With DFT-r2SCAN, we obtain for the (001) face of IrMoTi₃ (Cmcm, orthorhombic) (t_film = 6.6 Å) a vacuum work function of 4.52 eV.
Calculations on ordered In₀.₅Al₀.₅Se₀.₈₇₅S₀.₁₂₅ (Pm, monoclinic) with DFT-HSE06 (remark: doubtful: it includes the strain energy of another functional's geometry) yield a heat of formation of -0.73 eV/atom.
With SOGGA, we obtain for a Pd dopant on a Rh site in AgRh₂Sr₆ (P3̄1m, trigonal) (dopant: Pd, 16.7%) an average DOS within approximately ±0.4 eV of the Fermi level of 0.589 states/eV per atom.
Calculations on the (110) surface of Fe3CoNi (P4mm) (3.5 Å film) with DFT-r2SCAN (remark: doubtful: it includes the strain energy of another functional's geometry) yield a γ_surf of 2.35 J m-2.
Calculations on a (001)-cut slab of In₂RhBa (approx. thickness 8 Å, Al instead of the outermost In) with DFT-r2SCAN yield an average DOS within approximately ±0.2 eV of the Fermi level of 0.287 states/eV per atom.
Calculations on Cu₄Y (I4/mmm, tetragonal) with r2SCAN+D3(BJ)-ATM yield an average DOS within approximately ±0.2 eV of the Fermi level of 0.417 states/eV per atom.
With HSE06@PBE, we obtain for the (100) face of ordered GaP₀.₆As₀.₄ (C2, monoclinic) (t_film = 13.1 Å) an E_vac − E_VBM of 5.15 eV.
With PET-OMAD-S (machine-learned potential), we obtain for the (10-10) surface of TiNb2Ru3 (P-3m1) (11.4 Å film) a γ_surf of 2.29 J m-2.
With optPBE-vdW, we obtain for a neutral Rh-on-Ti antisite in Ti3Rh2In3 (P-62m) (24-atom cell, from the pure elements) (remark: doubtful: it includes the strain energy of another functional's geometry) a formation energy of 0.85 eV.
With PET-OMat-S (machine-learned potential), we obtain for a neutral Sc vacancy (6-fold site) in CoSc₂Si₂ (C2/m, monoclinic) (30 atoms per supercell, pure elements as reference) a formation energy of 3.14 eV.
Calculations on TiTe₂ (P6₃mc, hexagonal) with DFT (LDA) yield an average DOS within approximately ±0.4 eV of the Fermi level of 0.502 states/eV per atom.
Calculations on a (112̄0)-cut slab of VWZr₂C₄ (approx. thickness 8 Å, Nb instead of the outermost Zr) with DFT-PBEsol (remark: doubtful: the cells may differ in a second way, such as a distortion that only some of them made, so their differences needn't come from the stated change) yield an average DOS within approximately ±0.2 eV of the Fermi level of 0.528 states/eV per atom.
Calculations on Fe substituting for Mn (site 2 of 2) in MnP4 (Cc) (1 in 8) with DFT-r2SCAN yield an a of 5.092 Å, a length of lattice vector b of 10.50 Å, a unit-cell parameter c of 10.91 Å, a ⟨dNN⟩ (dopant site, 6-fold coordination) of 2.275 Å and a relative change in mean atomic volume of 0.371 %.
Calculations on a neutral O vacancy (site 1 of 4) in ordered Sn₀.₂₅Si₀.₇₅O₂ (C2, monoclinic) (24-atom supercell) with HSE06@PBE yield a calculated max. energy gap near EF of 4.761 eV and a calculated HOMO-LUMO energy gap ΔEHL of 4.761 eV.
With DFT-r2SCAN, we obtain for a Pd dopant on an Ag site in AgAu₂Mn (I4̄m2, tetragonal) (substitution level 1/9) an average DOS within approximately ±0.4 eV of the Fermi level of 0.326 states/eV per atom, a spin polarisation in the vicinity of the Fermi level of -19.45 %, a net spin magnetisation per cell of 40.27 μB and a maximum atom-resolved spin moment of 4.400 μB.
Calculations on the (010) face of ordered Ga₀.₂Al₀.₈P₀.₄Sb₀.₆ (Cm, monoclinic) (t_film = 6.2 Å) with r2SCAN+rVV10 yield an E_vac − E_CBM of 4.96 eV.